| formula | space group | system | method | volume [Å³/atom] |
|---|---|---|---|---|
| In₂MgSiSe₆ | R3̄ | - | SevenNet-l3i5 (machine-learned potential) | 24.1 |
| intermetallic Ba₃SrMg₄ | P4/mmm | -1.5% uniaxial strain parallel to [001] | LDA | 36.1 |